## ordered Sn0.625Si0.375 (No. 8), +0.75% [010]/[001] shear strain
PBEsol results
calculated bandgap energy: 0.00 eV

## TaW3C2 (P63/mmc), -2.25% biaxial strain in the (10-10) plane
PBE results
density of states N(E) averaged over approximately EF ± 0.4 eV: 0.668 states/eV per atom

## 2H-Si0.5Ge0.5, biaxial ε∥ = +1.2%, (11-20) plane
PBE results
calculated bandgap energy: 0.34 eV
experiment: Si0.5Ge0.5 (alloy, amorphous): optical gap 1.45 eV (film, hydrogenated a-Si,Ge:H, about 50 at.% Ge, glow discharge, Tauc plot)

## Zr3VC4 (Pm-3m), on the lattice of Zr3TaC4
PBEsol results
mean nearest-neighbor separation: 2.303 Å
mean V-site bond distance (CN = 6): 2.303 Å

## Ni4Mn3SnO12 (No. 204)
PBE+U results
magnetic moment per atom: 0.84 μB per atom

## La2ZrN2S2 (No. 187)
PBE results
calculated bandgap energy: 0.39 eV

## InVC2 (No. 156), uniaxial [0001] strain of -1%
r2SCAN results
remark: doubtful
density of states N(E) averaged over approximately EF ± 0.2 eV: 0.275 states/eV per atom

## Ta2O5 (I4/mmm), at 6 GPa
PBE results
volumetric change: -4.006 %

## ordered InSb0.5As0.5 (No. 115), biaxial ε∥ = +3%, (001) plane
PBEsol results
cell volume per atom: 31.8 A^3/atom

## VNbC2 (No. 187), biaxial ε∥ = -4.5%, (0001) plane
AM05 results
magnetic moment per atom: 0.00 μB per atom

## Ta2W3 (No. 12)
PBE+SOC results
density of states N(E) averaged over approximately EF ± 0.2 eV: 0.491 states/eV per atom

## PdPt (No. 74)
MACE-MPA-0 (machine-learned potential) results
cell volume per atom: 15.4 A^3/atom

## B2 YZn (Pm-3m)
r2SCAN results
density of states N(E) averaged over approximately EF ± 0.2 eV: 0.907 states/eV per atom
mean carrier speed at the Fermi energy: 3.843 10⁵ m/s

## Sr2RuTaO6 (No. 123), biaxial ε∥ = +1.6%, (001) plane
HSE03 results
magnetic moment per atom: 0.11 μB per atom

## TiP (P63/mmc)
PBEsol results
magnetic moment per atom: 0.10 μB per atom

## Ir2PdNiSi4 (No. 6)
r2SCAN results
cell volume per atom: 14.0 A^3/atom

## AuCuSn8 (No. 21), uniaxial [100] strain of -2%
optB88-vdW results
cell volume per atom: 27.0 A^3/atom

## In2AlP2As (No. 44)
PBEsol results
cell volume per atom: 24.5 A^3/atom

## CoPdGeSi (No. 31)
LDA results
cell volume per atom: 13.3 A^3/atom

## CaTi2SnS6 (P4/mmm)
PBE results
density: 3.479 g/cm3
mean nearest-neighbor separation: 2.565 Å
a: 4.738 Å
c-axis lattice parameter: 9.502 Å
mean Ca-site bond distance (CN = 12): 3.349 Å

## Li2TaNbO6 (No. 148), biaxial ε∥ = +2%, (10-10) plane
PBE results
strain energy: 7.866 meV atom⁻¹
average in-plane stress (tensile positive): 6.036 GPa

## MoN (P63/mmc), +2% biaxial strain in the (0001) plane, other dimensions held
LDA results
remark: without LO-TO splitting
maximum zone-center phonon frequency (no LO-TO splitting): 589 1/cm

## Ge2Ga2Te5 (No. 164), (0001) plane strained biaxially by +2.4%, remaining dimensions unchanged
rVV10 results
average in-plane stress (tensile positive): 2.045 GPa

## hcp Ni
r2SCAN results
remark: doubtful
mean carrier speed at the Fermi energy: 2.719 10⁵ m/s